First-principles data

β-Zn2V2O7 (C2/m) (-4.5% biaxial strain in the (001) plane, other dimensions held) was studied in HSE, where its calculated lowest direct band-gap energy E_dir equals 4.012 eV and its hole conductivity effective mass (directional harmonic mean) equals 1.639 m0. Within evGW0@r²SCAN, Ba3Sc2Bi4 intermetallic (C2/m) (-0.75% biaxial strain in the (100) plane) (remark: doubtful: the step to a band edge, which was taken from another method's bands, may not hold here) is found to have a calculated lowest direct band-gap energy E_dir of 1.163 eV. ZrSi2O6 (C2) was studied in PBE0, where its calculated lowest direct band-gap energy E_dir equals 7.964 eV. Within GGA-PBEsol, Cs2KRbMg2Cd2Sb4 (Fmm2) (+2.4% uniaxial strain along [100]) is found to have a calculated lowest direct band-gap energy E_dir of 0.253 eV.